Computed values

| Crystal | Symmetry | Case | Theory | Remark | Result |
|---|---|---|---|---|---|
| rhombohedral Hf2VS6 | R-3, rhombohedral | at 3 GPa | r²SCAN+D3(BJ) | - | shortest distance from Hf to its first shell of neighbours 2.500 Å; longest distance from Hf to its first shell of neighbours 2.502 Å |
| monoclinic HfZrSeO5 | Pm, monoclinic | - | HSE06+D3 | - | shortest distance from Hf to its first shell of neighbours 2.136 Å; longest distance from Hf to its first shell of neighbours 2.193 Å |
| monoclinic HfZrI4Cl2 | C2, monoclinic | - | r²SCAN+D3(BJ) | - | shortest distance from Hf to its first shell of neighbours 2.512 Å; longest distance from Hf to its first shell of neighbours 2.512 Å |
| HfS3 | P21/m | - | HSE06+D3 | - | shortest distance from Hf to its first shell of neighbours 2.569 Å; longest distance from Hf to its first shell of neighbours 2.695 Å |
| tetragonal HfSiO4 | I41/amd, tetragonal | +0.5% uniaxial strain along [001] | HSE06 | doubtful: two programs disagree under PBEsol | shortest distance from Hf to its first shell of neighbours 2.106 Å |